Simulation summary

| compound | space group | theory | result |
|---|---|---|---|
| orthorhombic As$_{2}$K$_{2}$Ni | Cmcm, No. 63 | r²SCAN+rVV10 | elastic modulus c$_{44}$ 22.2 GPa; elastic modulus c$_{55}$ 13.9 GPa; elastic modulus c$_{66}$ 18.0 GPa |
| tetragonal NiRu$_{4}$Sc$_{5}$ | P4/mmm, No. 123 | r2SCAN meta-GGA | elastic modulus c$_{11}$ 263 GPa; elastic modulus c$_{12}$ 84.1 GPa; elastic modulus c$_{13}$ 86.3 GPa; elastic modulus c$_{33}$ 252 GPa; elastic modulus c$_{44}$ 45.8 GPa; elastic modulus c$_{66}$ 49.4 GPa |
| Ni5Al | C2/m | r2SCAN meta-GGA | elastic modulus c$_{11}$ 326 GPa; elastic modulus c$_{12}$ 178 GPa; elastic modulus c$_{13}$ 111 GPa; elastic modulus c$_{22}$ 278 GPa; elastic modulus c$_{23}$ 162 GPa; elastic modulus c$_{33}$ 334 GPa |
| hexagonal Ga$_{3}$IrRh$_{2}$Ti$_{3}$ | P-62m, No. 189 | r2SCAN meta-GGA | elastic modulus c$_{11}$ 321 GPa; elastic modulus c$_{12}$ 175 GPa; elastic modulus c$_{13}$ 111 GPa; elastic modulus c$_{33}$ 257 GPa; elastic modulus c$_{44}$ 75.3 GPa |
| monoclinic MgS$_{3}$Zr | P2$_{1}$/m, No. 11 | r2SCAN meta-GGA | elastic modulus c$_{11}$ 81.5 GPa; elastic modulus c$_{12}$ 26.5 GPa; elastic modulus c$_{13}$ 38.4 GPa; elastic modulus c$_{22}$ 125 GPa; elastic modulus c$_{23}$ 22.8 GPa; elastic modulus c$_{33}$ 110 GPa |
| Sr2CuGa3 | Fmmm | r2SCAN meta-GGA | elastic modulus c$_{11}$ 52.2 GPa; elastic modulus c$_{12}$ 31.8 GPa; elastic modulus c$_{13}$ 32.1 GPa; elastic modulus c$_{22}$ 98.4 GPa; elastic modulus c$_{23}$ 32.7 GPa; elastic modulus c$_{33}$ 98.7 GPa |
| thoreaulite (O$_{6}$SnTa$_{2}$) | - | r2SCAN meta-GGA | elastic modulus c$_{44}$ 117 GPa; elastic modulus c$_{55}$ 60.2 GPa; elastic modulus c$_{66}$ 65.0 GPa; elastic modulus c$_{15}$ 28.6 GPa; elastic modulus c$_{25}$ 1.0 GPa; elastic modulus c$_{35}$ 29.5 GPa |
| orthorhombic Au$_{3}$La$_{4}$Pt | Pmm2, No. 25 | r2SCAN meta-GGA | elastic modulus c$_{44}$ 24.7 GPa; elastic modulus c$_{55}$ 7.4 GPa; elastic modulus c$_{66}$ 22.9 GPa |